Computed values

Within DFT-r2SCAN, AlAuPr (space group Pnma) is found to have a resistivity at 300 K of a square wire 8 nm wide in r2SCAN of 85.2 μΩ cm.
PdAs2 (palladium diarsenide) (space group Pnnm) was studied in DFT-r2SCAN, where its resistivity at 300 K of a square wire 8 nm wide in r2SCAN equals 38.7 μΩ cm.